Calculated properties

compound	system	theory	remark	core-level Hf 4f7/2 binding energy (from the vacuum level of the adsorbate-free surface, calibrated to one measured line) [eV]
clean monoclinic HfO$_{2}$($\bar{1}$11) surface	surface Hf atom (bonded to 6 O, and to S of the adsorbate; 1.1 Å below the adsorbate-free surface's top heavy atom) beside intact adsorbed BuSH, surface coverage 0.76 nm⁻²	PBEsol ΔSCF on r2SCAN+rVV10 geometries	its lab check passed, but had no case like this; its calibration, in a metal, may not carry over; less sure for a transition metal in a compound	21.37